According to PBEsol on HSE06 geometries, a vacancy–H defect pair (V_N–H_i) in w-aluminum nitride (charge -1, spin 1/2, about C1 symmetry, nucleus: N with 4 Al at 1.85 to 1.94 Å, 4.85 Å from the atom with the most spin) has an isotropic part of the nitrogen-14 hyperfine tensor of 15.4 MHz, a ¹⁴N anisotropic hyperfine constant b (A∥ = a + 2b) of 1.41 MHz, an e²Qq/h (¹⁴N) of -0.29 MHz and a spin-up minus spin-down electron count in the atom's Voronoi cell of 0.037 electrons.